DFT results

We ran r²SCAN on the V_C-Cl_C associate in 4H-silicon carbide (remark: Cl_C–v_C(-1) has rearranged away from the named sites) and found that its binding energy (energy released on pairing) for Cl_C× + V_C′ ⇌ (Cl_C-V_C)′ is 2.79 eV. We ran r2SCAN with HSE06 band edges on Hᵢ in monoclinic Ca₅P₈ in C2/m, No. 12 (growth conditions giving the lowest defect formation energy) and found that its defect formation energy at mid-gap is 1.13 eV. When N_O in monoclinic Dy₂OS₂ in P2₁/c, No. 14 is calculated with r2SCAN with HSE06 band edges (remark: 4f levels left out), the (+2/+3) charge transition level above the VBM is 0.13 eV, the (+2/+3) charge transition level below the CBM is 3.41 eV, the (+1/+2) charge transition level above the VBM is 0.36 eV, the (+1/+2) charge transition level below the CBM is 3.18 eV, the (-1/+1) charge transition level above the VBM is 0.87 eV and the (-1/+1) charge transition level below the CBM is 2.68 eV. We ran DD-RSH-CAM on Br on S's site in AuAsS in Pca21 and found that its (-1/+1) charge transition level above the VBM is 0.51 eV and its (-1/+1) charge transition level below the CBM is 0.23 eV. We ran r2SCAN+rVV10 on the (011) face of orthorhombic C₂H₇N₄NaO₂ in Pnma, No. 62 (outermost layer H, subsurface H₃N) and found that its surface relaxation Δz of the outer H atoms (relative to the slab center, outward positive) is -0.04 Å. We ran HSE06 on Hg_Se in tetragonal Hg₄BeSe₅ in I4̄, No. 82 and found that its (+1/+2) charge transition level above the VBM is 0.62 eV, its (+1/+2) charge transition level below the CBM is 0.00 eV, its (0/+1) charge transition level above the VBM is 0.62 eV and its (0/+1) charge transition level below the CBM is 0.00 eV. When a random substitutional alloy of Nb₀.₂₅V₀.₇₅Al₃ in I4/mmm, No. 139 is calculated with r²SCAN, the atomic volume is 14.8 Å³ per atom. We ran r2SCAN+U on the (0001) surface of Mn2TiO6 in P-31m (ending in half a plane of Ti over 3 O) and found that its occupied surface-state energy relative to the VBM is 0.40 eV and its mean tensile surface stress (τ11 + τ22)/2 is -6.3 N/m. When F on S's site in SbPS4 in P-1 (site 2i at 0.24 0.63 0.66) is calculated with DD-RSH-CAM, the (-1/+1) charge transition level above the VBM is 2.07 eV and the (-1/+1) charge transition level below the CBM is 1.15 eV. When N on O's site in Mg2Ge3O8 in C2/m (site 4i at 0.1 0 0.37) is calculated with r2SCAN with HSE06 band edges (remark: further charges may be stable), the number of unpaired electrons per defect of charge 0 is 1 and the number of unpaired electrons per defect of charge -1 is 0.00. When N_Se in rhombohedral ZnAlPSe in R3m, No. 160 (growth conditions giving the lowest defect formation energy) is calculated with r2SCAN with HSE06 band edges, the defect formation energy at mid-gap is 2.06 eV. We ran DD-RSH-CAM on Mg on Sc's site in Y3ScO6 in R-3 (site 3a at 0 0 0) and found that its (+1/+2) charge transition level above the VBM is 1.29 eV, its (+1/+2) charge transition level below the CBM is 6.26 eV, its (-1/+1) charge transition level above the VBM is 1.93 eV and its (-1/+1) charge transition level below the CBM is 5.62 eV.